[r²SCAN] ordered Si₀.₅Ge₀.₄Sn₀.₁ (Imm2), uniaxially strained by -1.2% along [001]: calculated band-gap energy = 0.19 eV
[HSE06] Rb₂SeCl₆ (Fm3̄m): lattice parameter along the a axis = 10.20 Å, mass density = 2.894 g/cm³, average nearest-neighbour interatomic distance = 2.666 Å; vs experimental value: a = 10 Å (K2PtCl6 type (J1_1)), density = 3.07 g/cm³ (cubic I1_1)
[PBEsol] CrCa₆SO₇ (F4̄3m): E_form = -2.55 eV/atom
[PBEsol] Ir₄Mg₂SrSi₄ (I4̄2m), at 7.5 gigapascals: atomic volume = 17.0 A^3/atom